{"formula": "NaAgI2O6", "sg": "Pc", "xc": "HSE", "computed direct band gap [eV]": 3.532}
{"formula": "Ge2As2Te5", "sg": "P-3m1", "case": "+0.5% uniaxial strain along [11-20]", "xc": "rev-vdW-DF2", "length of lattice vector a [Å]": 4.152, "unit cell dimension c [Å]": 16.64, "ρ_calc [g/cm3]": 6.220, "mean distance to the closest neighbouring atom [Å]": 2.915, "distance from germanium to the closest atom in its first coordination shell [Å]": 2.957, "longest Ge–X distance (X = first-shell neighbor) [Å]": 2.986, "experiment": "unstrained Ge2As2Te5 (trigonal, P-3m1): a = 4.084, c = 17.01 Å, density 6.3 g/cm³ (X-ray density)"}
{"formula": "L10 CoNi", "sg": "P4/mmm", "xc": "MACE-MPA-0 (machine-learned potential)", "mean atomic volume [Å³ per atom]": 11.0}
{"formula": "ScLuO3", "sg": "No. 156", "xc": "GGA-PBE", "remark": "doubtful: the cell is unstable against strain in DFT", "C11 [GPa]": 265.6, "C12 [GPa]": 153.8, "C13 [GPa]": 104.8, "C33 [GPa]": 178.9, "C44 [GPa]": 79.60}
{"formula": "Fe6Co5Pt", "sg": "No. 47", "xc": "SevenNet-l3i5 (machine-learned potential)", "remark": "doubtful: it relaxed to a cell whose proportions differ from the given one's by over 8%", "E_form [eV/atom]": -0.10}
{"formula": "PtCuAl", "sg": "I4mm", "xc": "GGA-PBEsol", "length of lattice vector a [Å]": 3.105, "unit cell dimension c [Å]": 8.353, "ρ_calc [g/cm3]": 11.78, "mean distance to the closest neighbouring atom [Å]": 2.568, "distance from platinum to the closest atom in its first coordination shell [Å]": 2.581, "longest Pt–X distance (X = first-shell neighbor) [Å]": 3.105}
{"formula": "Bi2RuFeO6", "sg": "No. 146", "xc": "PET-OMat-S (machine-learned potential)", "mean atomic volume [Å³ per atom]": 13.2}
{"formula": "In2GaP3", "sg": "No. 44", "xc": "GGA-PBE", "computed direct band gap [eV]": 0.584}
{"formula": "WSeTe", "case": "isolated sheet, -1.2% in-plane biaxial strain", "xc": "PBEsol+SOC", "ionization potential (IP) [eV]": 4.59}
{"formula": "tungsten diphosphide", "sg": "No. 194", "xc": "GGA-PBE", "E_form [eV/atom]": -0.35}
{"formula": "Tm2Co2Sn", "sg": "No. 55", "xc": "GGA-PBE", "E_form [eV/atom]": -0.39}
{"formula": "rock-salt LuS", "sg": "Fm-3m", "xc": "optB88-vdW", "density of states within about 0.2 eV of the Fermi energy [states/eV per atom]": 0.413, "average Fermi velocity [10⁵ m/s]": 9.583, "polycrystalline shear modulus in the Voigt-Reuss-Hill approximation [GPa]": 47.86, "VRH Young's modulus [GPa]": 125.8, "C11 [GPa]": 285.9, "C12 [GPa]": 26.49}
{"formula": "B2 LiMg", "case": "at 3 GPa", "xc": "r²SCAN", "remark": "without LO-TO splitting", "top zone-centre optical mode [cm^-1]": 369}
{"formula": "zinc-blende aluminum phosphide", "case": "(110)-plane biaxial strain: -0.8%", "xc": "GGA-PBE", "hole effective mass m_h* harmonically averaged over directions [m0]": 0.351, "strain energy [meV atom⁻¹]": 1.488, "half-trace of the in-plane stress tensor (compression negative) [GPa]": -1.397}
{"formula": "PbSrNb2O6", "sg": "No. 123", "xc": "MACE-MPA-0 (machine-learned potential)", "C44 [GPa]": 37.90, "Hill-averaged Poisson ratio": 0.351, "polycrystalline longitudinal sound velocity [km/s]": 5.972, "aggregate shear-wave velocity V_S [km/s]": 2.863, "θ_D^el [K]": 400.2}
{"formula": "In2AsSb", "sg": "P3m1", "xc": "GGA-PBE", "E_form [eV/atom]": -0.15}